Computed values

tetragonal MnNi4 (I4/mmm); PET-OMat-S (machine-learned potential); bulk modulus 115 GPa
trigonal AgLiSn2 (P-3m1); DFT-PBE; energy of formation -0.10 eV per atom